We ran r2SCAN on AlC2GaNb4 in P-6m2, no. 187 and found that its formation energy per atom is -0.60 eV/atom.
We ran r2SCAN on CuPt2Sr3 in Pnma, no. 62 and found that its formation energy per atom is -0.66 eV/atom.
When Cu2Se3SiTeZn in Cm, no. 8 is calculated with HSE06, the formation energy per atom is -0.48 eV/atom.
When B4Mn2Mo in Immm, no. 71 is calculated with r2SCAN, the formation energy per atom is -0.45 eV/atom.